Simulation summary

compound	system	theory	result
transition state in the aqueous cleavage of the Ga-P bond of Ga(OH)2(H2O)-PH2 (a cluster model of GaP) by OH⁻	no further explicit waters, etchant at 1 mol/L, hydrolysis; at this point: Ga-O forms, Ga-P breaks and H transfer	ωB97M-V/SMD//B3LYP-D4	Ga–P(leaving group) Wiberg bond index 0.28; IAO partial charge of the central Ga 1.26 e; IAO-derived partial atomic charge on the P being displaced -0.62 e; Wiberg bond index (WBI) for the incipient Ga–O bond 0.34
second intermediate in the aqueous oxidation of the Ga-P bond of Ga(OH)2(H2O)-PH2 (a cluster model of GaP) by Br2	3 further explicit waters, etchant at 1 mol/L, multistep oxidation; at this point: with the bond whole and no new group other than water on the metal after the oxidant has split	ωB97M-V/SMD//B3LYP-D4	Ga–P(leaving group) Wiberg bond index 0.61; IAO partial charge of the central Ga 1.22 e; IAO-derived partial atomic charge on the P being displaced 0.42 e
intermediate 2 of the aqueous GaCl2(H2O)-PH2 + HF reaction (Ga-P bond breaking, cluster model of GaP)	3 further explicit waters, etchant at 1 mol/L, a path on which the metal first binds the new group; at this point: with the bond whole and a new group other than water on the metal	ωB97M-V/SMD//B3LYP-D4	Ga–P(leaving group) Wiberg bond index 0.53; IAO partial charge of the central Ga 0.94 e; IAO-derived partial atomic charge on the P being displaced 0.27 e; Ga-F WBO (newly formed bond) 0.48
intermediate in the aqueous cleavage of the Ga-P bond of Ga(OH)2(H2O)-PH2 (a cluster model of GaP) by water	2 further explicit waters, in pure water, hydrolysis; at this point: with the bond whole and no new group other than water on the metal	ωB97M-V/SMD//B3LYP-D4	Ga–P(leaving group) Wiberg bond index 0.64; IAO partial charge of the central Ga 1.22 e; IAO-derived partial atomic charge on the P being displaced 0.30 e
second intermediate in the aqueous cleavage of the Ga-P bond of Ga(OH)2(H2O)-PH2 (a cluster model of GaP) by acetic acid	3 further explicit waters, etchant at 1 mol/L, a path on which the metal first binds the new group; at this point: with the bond whole and a new group other than water on the metal	ωB97M-V/SMD//B3LYP-D4	Ga–P(leaving group) Wiberg bond index 0.47; IAO partial charge of the central Ga 1.21 e; IAO-derived partial atomic charge on the P being displaced 0.24 e
intermediate 2 of the aqueous Ga(OH)2(H2O)-PH2 + HF reaction (Ga-P bond breaking, cluster model of GaP)	no further explicit waters, etchant at 1 mol/L, a path on which the metal first binds the new group; at this point: with the bond whole and a new group other than water on the metal	ωB97M-V/SMD//B3LYP-D4	Ga–P(leaving group) Wiberg bond index 0.65; IAO partial charge of the central Ga 1.27 e; IAO-derived partial atomic charge on the P being displaced 0.30 e; Ga-F WBO (newly formed bond) 0.55
fourth transition state in the aqueous oxidation of the Ga-P bond of Ga(OH)2(H2O)-PH2 (a cluster model of GaP) by H2O2 with H3O⁺	3 further explicit waters, etchant at 1 mol/L, its parts already together, multistep oxidation; at this point: 2 H transfers	ωB97M-V/SMD//B3LYP-D4	Ga–P(leaving group) Wiberg bond index 0.77; IAO partial charge of the central Ga 1.16 e; IAO-derived partial atomic charge on the P being displaced 0.93 e